With r2SCAN, we obtain for ZrCl (R-3m) (r2SCAN structure) (remark: without dispersion, so weakly bound layers or chains may lie too far apart; the lattice has imaginary phonons at 295 K in one or more functionals) a mean Fermi velocity vF of 2.16 ×10⁵ m/s.